Within RPBE on rescaled PBEsol geometries, a free-standing (0001) slab, 0.4 nm thick, of Co (cobalt) in P63/mmc (2 atomic layers thick, [11-20] transport direction, T = 300 K) (remark: not checked against measurements) is found to have a ballistic-limit G/W (chemical potential shift Δμ = -0.2 eV) of 6.48 G₀/nm, a ballistic-limit G/W (chemical potential shift Δμ = -0.1 eV) of 6.89 G₀/nm, a ballistic-limit G/W (chemical potential shift Δμ = +0.1 eV) of 6.24 G₀/nm and a ballistic-limit G/W (chemical potential shift Δμ = +0.2 eV) of 5.98 G₀/nm.